DFT results

[r2SCAN shifted to the HSE06 gap] rhombohedral NaBa3NpO6 [No. 167]: refractive index at long wavelengths = 1.89, electronic permittivity = 3.59, refractive index at 589 nm = 1.93, birefringence at long wavelengths = 0.007, birefringence at 589 nm = 0.008, Abbe number = 37